Calculated properties

| compound | symmetry | system | functional | result |
|---|---|---|---|---|
| ordered CdSe0.25Te0.75 | Pc | point defect S_Te (site 2 of 3), 1 in 12 | DFT-PBEsol | calculated widest gap near the Fermi level 0.449 eV; calculated gap between filled and empty levels 0.449 eV |
| ordered Sb2Se1.5Te1.5 | Immm | - | r2SCAN+rVV10 | density of states within about 0.2 eV of the Fermi level 0.488 states/eV per atom |